First-principles data

Within LDA, SeOH2 (Pca21) (remark: doubtful: it relaxed to a cell whose proportions differ from the given one's by over 8%) is found to have a ΔHf of -0.6 eV per atom.
Within r2SCAN, LiGaGeO4 (I-4, no. 82) is found to have a ΔHf of -2.0 eV per atom.
Y5LiIn4 (P4/mmm, no. 123) was studied in AM05 (remark: doubtful: it includes the strain energy of another functional's geometry), where its ΔHf equals -0.4 eV per atom.
Within rev-vdW-DF2, HfZr2MoTe8 (C2/m) is found to have a ΔHf of -0.6 eV per atom.
CdHg3Zn3Se7 (R3m, no. 160) was studied in PBEsol, where its ΔHf equals -0.4 eV per atom.
MoAg4 (I4/mmm, no. 139) was studied in vdW-DF-cx (remark: doubtful: it includes the strain energy of another functional's geometry), where its ΔHf equals 0.2 eV per atom.
V3Re4Si (Pmmm) was studied in PBEsol, where its ΔHf equals -0.3 eV per atom.
Sc4AsSe3 (I4/mmm, no. 139) was studied in r2SCAN+D3(BJ)+SOC, where its ΔHf equals -1.9 eV per atom.